Calculated properties

r²SCAN with HSE06 band edges predicts that oxygen on the arsenic site (O(As)) in Sn2Be2As3P (space group C2) (site 4c at 0.25 0.74 0.7) (remark: further charges may be stable) has a 0–0 transition energy for hole capture starting from charge state -2 of 1.13 eV, a Franck–Condon relaxation energy on hole trapping by the -2 charge state of 0.15 eV, an average phonon energy ⟨ħω⟩ for hole trapping at a defect of charge -2 of 33 meV, a lower limit of the Huang-Rhys parameter for hole capture at q = -2 of 4.5, a classical barrier ΔEb for non-radiative hole capture in the -2 charge state of 1.62 eV and a PL band maximum ħω_max for radiative capture of a VBM hole in charge state -2 of 0.98 eV.
r²SCAN+rVV10 gives IrRhBa2Si2 (space group P-4m2) an exfoliation energy of 39.9 meV/Å^2, a layer exfoliation energy (ΔE_exf) of 112 meV/atom, a monolayer DOS at EF of 0.65 per eV per atom, a work function of the layer of 2.69 eV and a monolayer total magnetic moment of 0.95 μB per formula unit.
r²SCAN+rVV10 predicts that the (010) surface of Mg3TeSe2 (space group Cc) (ending in MgTeSe over Mg, from the bulk band edges) has an ionisation energy of 6.35 eV.
r2SCAN predicts that a (100)-oriented L21 InTiPd2 surface (TiIn termination above 2 Pd and, on the other side, 2 Pd termination above TiIn) has a mean specific surface energy of 1.79 J/m² and a mean surface stress (fxx + fyy)/2 (tension positive) of 2.6 N/m.